DFT results

gallium nitride (GaN), defect pair of an As dopant on a N site and a Li dopant on a Ga site, charge +1, spin 1/2, about C1 symmetry, nucleus: Ga with 4 N at 1.91 to 2.26 Å and 1 Li at 2.51 Å, 4.02 Å from the atom with the most spin; HSE06 (remark: a lower, rearranged state exists; the isotropic part lacks core polarization); isotropic hf interaction constant a of ⁶⁹Ga: 14.4 MHz; ⁶⁹Ga anisotropic hyperfine parameter b (A∥ = a + 2b): 2.08 MHz
beta-gallium(III) oxide, defect pair of a Mg dopant on a Ga site and a N dopant on an O site, charge +3, spin 1/2, on the O site with 3 Ga at a mean 1.91 Å and the Ga site with 6 O at a mean 2.00 Å, about C1 symmetry, nucleus: Ga with 6 O at 1.89 to 2.25 Å, 3.01 Å from the atom with the most spin; HSE06 (remark: the isotropic part lacks core polarization); isotropic hf interaction constant a of ⁶⁹Ga: 7.47 MHz; ⁶⁹Ga anisotropic hyperfine parameter b (A∥ = a + 2b): 1.01 MHz